AuY(100) slab (Cmcm), 7.4 Å thick layer by r2SCAN meta-GGA -> work function φ 3.25 eV
InPd₂SiSr (P4/nmm), neutral palladium interstitial, supercell size: 30 atoms, reference: pure elements by PET-OMat-S (machine-learned potential) -> formation enthalpy 0.75 eV
As₂In₃Sb (Pmm2), substitutional selenium impurity at the arsenic site (site 2 of 3), 12.5% Se doping by HSE06 hybrid DFT -> computed HOMO-LUMO gap 0.000 eV
HfTi4NbN6 (P4mm), V substituting for Hf, 1 in 4 by r2SCAN meta-GGA -> density of states within about 0.4 eV of the Fermi energy 0.421 states/eV per atom
Cr₃GaSe₈Zn₂ (R3̄m), neutral vacant selenium site (next to 2 Cr, 1 Ga and 1 Zn), supercell size: 28 atoms, reference: pure elements by MACE-MPA-0 (machine-learned potential) (remark: not the ground state) -> formation enthalpy 2.11 eV
CuRb₅Sb₂ (R3̄m) by HSE06 hybrid DFT -> density 3.747 g/cc, mean distance to the closest neighbouring atom 3.277 Å, a-axis lattice constant 6.227 Å, unit-cell edge length c 29.08 Å, average distance between Rb and its 8 nearest neighbours 3.866 Å
HfZrSn2S8 (I-4m2), (100) surface, 12.5 Å film by SCAN+rVV10 -> electron affinity 5.47 eV
B3 beryllium monosulfide, substitutional cobalt impurity at the beryllium site, 1/27 substitution by PET-OMat-S (machine-learned potential) -> substitution energy 2.21 eV
ClF₆K(112̄0) slab (R3̄), 7.5 Å thick layer by DFT (PBEsol) -> specific surface energy 0.03 J m⁻²
silver gallium ditelluride (P4̄m2) by HSE06 hybrid DFT -> computed widest DOS gap near the Fermi level EF 0.512 eV, computed HOMO-LUMO gap 0.512 eV; vs observed: AgGaTe2 (chalcopyrite, I-42d): band gap = 1.32 eV (298 K, direct)
AlC₄CdGe₂Mo₈ (Imm2) by r2SCAN meta-GGA -> density of states within about 0.4 eV of the Fermi energy 0.514 states/eV per atom, energy relative to the composition-weighted average of Mo₄AlGeC₂ and Mo₄CdGeC₂ in their P6̄m2 forms 5.957 meV atom⁻¹
Hg2Zn2SeTe3 (P3m1), (11-20) surface, 10.9 Å film by r2SCAN meta-GGA -> mean distance to the closest neighbouring atom 2.626 Å, distance between the top and bottom atomic planes of the slab 9.704 Å, shortest interatomic distance 2.565 Å
AgLaY₄(101) slab (P4/mmm), 10.4 Å thick layer by rev-vdW-DF2 -> work function φ 3.19 eV
B₂CaS₄ (Cc), neutral antisite boron on the sulfur sublattice (site 2 of 4), 42-site supercell by DFT-LDA (remark: doubtful) -> computed widest DOS gap near the Fermi level EF 1.371 eV
Ge₃SeSn₂Te₄(112̄0) slab (R3m), 6.4 Å thick layer by r2SCAN meta-GGA -> specific surface energy 0.35 J m⁻²
BaSn2Ge2 (I4/mmm), Ca substituting for Ba, 1 in 5 by r2SCAN meta-GGA (remark: doubtful) -> substitution energy 1.08 eV